Computed values

DFT (r2SCAN) predicts that an O interstitial defect in osmium (P6₃/mmc, hexagonal) (most favorable position, O 4-fold coordinated by Os) has a closest O-Os contact of 1.90 angstrom and a d(O–nearest ideal Os site) of 1.51 angstrom.